HfMoN₂ (space group Pnnm, orthorhombic), -1% axial strain in the [010] direction by PBE -> calculated energy gap 0.00 eV
orthorhombic antiperovskite Ca₃NAs, (010) plane strained biaxially by +1.5% by PBE0@PBE -> calculated energy gap 2.61 eV